First-principles data

DFT (PBE) gives HfZr4N5 (I4/m) (+2.4% biaxial strain in the (100) plane) a length of lattice vector c of 4.696 Å, a ρ_calc of 8.174 g/cm3, a ⟨dNN⟩ of 2.268 Å, a smallest first-neighbour distance of nitrogen of 2.241 Å, a distance from nitrogen to the furthest atom in its first coordination sphere of 2.366 Å and an ε⊥ (normal to the (100) plane) of -1.339 %.
DFT (PBE) gives NbZr2CN2 (P3m1, trigonal) a ρ_calc of 7.330 g/cm3, a ⟨dNN⟩ of 2.262 Å, a unit cell dimension a of 3.235 Å, a length of lattice vector c of 7.883 Å and an average nearest-neighbor distance at the 6-coordinate Nb site of 2.258 Å.